First-principles data

formula & space group & case & functional & calculated band gap [eV] \\
\hline
orthorhombic VIr5 & Cmmm, no. 65 & (100) facet, 5.7 Å film & HSE12+SOC & 0.00 \\
HfNiGe & Pnma & (100) surface, 6.4 Å film & HSE06 hybrid DFT & 0.00 \\